* monoclinic HfO2, Si_{Hf}–N_{i} center, charge +1: DFT (r2SCAN) (remark: such values missed their lab check, which had only other elements) initial-state Hf 4f binding-energy shift from the perfect crystal (one atom 3.1 Å from the defect's centre) 0.57 eV, initial-state Hf 4f binding-energy shift from the perfect crystal (one atom 3.3 Å from the defect's centre) 0.26 eV, initial-state Hf 4f binding-energy shift from the perfect crystal (one atom 3.4 Å from the defect's centre) 0.02 eV, initial-state Hf 4f binding-energy shift from the perfect crystal (one atom 3.5 Å from the defect's centre) 0.14 eV, initial-state Hf 4f binding-energy shift from the perfect crystal (one atom 3.7 Å from the defect's centre) 0.36 eV, initial-state Hf 4f binding-energy shift from the perfect crystal (one atom 3.8 Å from the defect's centre) 0.23 eV